{"formula": "GaAl6As5P2", "sg": "R3m", "xc": "PBEsol", "hole effective mass (harmonic mean over directions) [m_e]": 0.239, "Voigt–Reuss–Hill shear modulus [GPa]": 41.85, "aggregate Young's modulus Y (VRH) [GPa]": 106.0, "C11 [GPa]": 139.9, "C12 [GPa]": 48.23}
{"formula": "CdHgZn2Se4", "sg": "Amm2", "xc": "r²SCAN", "hole effective mass (harmonic mean over directions) [m_e]": 0.175}
{"formula": "PbHgS2", "sg": "Pmc21", "xc": "HSE06", "remark": "doubtful", "hole effective mass (harmonic mean over directions) [m_e]": 0.767}
{"formula": "Sn2ZrS4Se2", "sg": "P3m1", "xc": "LDA", "hole effective mass (harmonic mean over directions) [m_e]": 0.294}
{"formula": "CsLiS", "sg": "R-3m", "xc": "SCAN", "remark": "doubtful", "hole effective mass (harmonic mean over directions) [m_e]": 2.296}
{"formula": "Ag2ScInBr6", "sg": "R3", "xc": "optPBE-vdW", "hole effective mass (harmonic mean over directions) [m_e]": 1.293}
{"formula": "Pb6S5Se", "sg": "P-3m1", "xc": "r²SCAN", "remark": "doubtful", "hole effective mass (harmonic mean over directions) [m_e]": 0.148}
{"formula": "HfPb2GeO8", "sg": "Cmm2", "xc": "r²SCAN", "hole effective mass (harmonic mean over directions) [m_e]": 1.829, "Voigt–Reuss–Hill shear modulus [GPa]": 83.58, "aggregate Young's modulus Y (VRH) [GPa]": 218.5, "νH": 0.307, "polycrystalline longitudinal sound velocity [km/s]": 5.818}
{"formula": "Hg6SeSTe4", "sg": "C2", "xc": "PBEsol", "hole effective mass (harmonic mean over directions) [m_e]": 0.664, "Voigt–Reuss–Hill shear modulus [GPa]": 13.07, "aggregate Young's modulus Y (VRH) [GPa]": 33.41, "highest zone-center phonon frequency of the computed cell [cm-1]": 294.6, "ΔH_mix relative to Hg3SeTe2 (C2) and Hg3STe2 (C2) [meV per atom]": 0.512, "νH": 0.278}
{"formula": "PrSeF", "sg": "P4/nmm", "xc": "HSE06", "hole effective mass (harmonic mean over directions) [m_e]": 0.443, "maximum atom-resolved spin moment [Bohr magnetons]": 1.954}
{"formula": "Ba4SSe3", "sg": "P4/mmm", "xc": "LDA", "hole effective mass (harmonic mean over directions) [m_e]": 0.438, "Voigt–Reuss–Hill shear modulus [GPa]": 25.36, "aggregate Young's modulus Y (VRH) [GPa]": 64.12, "C11 [GPa]": 77.35, "C12 [GPa]": 44.24}
{"formula": "KMg2Cd2As3", "sg": "R-3m", "xc": "r²SCAN", "hole effective mass (harmonic mean over directions) [m_e]": 0.120}